Simulation summary

Task: estimate the r2SCAN+rVV10 result for AcFTe [P4/nmm, No. 129].
Answer: calculated density 8.10 g/cc, decomposition energy ΔEd (compound minus competing phases) 49 meV/atom and atomisation energy per atom 5.53 eV/atom

Task: estimate the r2SCAN+rVV10 result for CaFeO3 [Pnma].
Answer: calculated density 4.58 g/cc, decomposition energy ΔEd (compound minus competing phases) -40 meV/atom, atomisation energy per atom 5.48 eV/atom and DOS at the Fermi level 0.18 per eV per atom

Task: estimate the DFT-PBE result for HfRe2BC [Cmcm].
Answer: calculated density 15.09 g/cc, decomposition energy ΔEd (compound minus competing phases) 200 meV/atom, atomisation energy per atom 7.56 eV/atom and DOS at the Fermi level 0.54 per eV per atom

Task: estimate the DFT-PBE result for ErGePd [P6̄2m, No. 189].
Answer: calculated density 9.93 g/cc, decomposition energy ΔEd (compound minus competing phases) 80 meV/atom and DOS at the Fermi level 0.34 per eV per atom

Q: What does DFT (r2SCAN) give for F₆IrRbTc [F4̄3m, No. 216]?
A: The calculated density is 5.26 g/cc, the decomposition energy ΔEd (compound minus competing phases) is 445 meV/atom and the atomisation energy per atom is 4.06 eV/atom.

Task: estimate the DFT (r2SCAN) result for Br₂CsIn [Imma, No. 74].
Answer: calculated density 4.43 g/cc, decomposition energy ΔEd (compound minus competing phases) 36 meV/atom and atomisation energy per atom 2.81 eV/atom

Q: What does r2SCAN+rVV10 give for F₅Nb₂O₇V₂ [Cm, No. 8]?
A: The calculated density is 2.96 g/cc, the decomposition energy ΔEd (compound minus competing phases) is 126 meV/atom and the atomisation energy per atom is 5.84 eV/atom.

Q: What does vdW-DF-cx give for Ba2ZrN2 [P-3m1]?
A: The calculated density is 6.10 g/cc, the decomposition energy ΔEd (compound minus competing phases) is 130 meV/atom and the DOS at the Fermi level is 0.53 per eV per atom.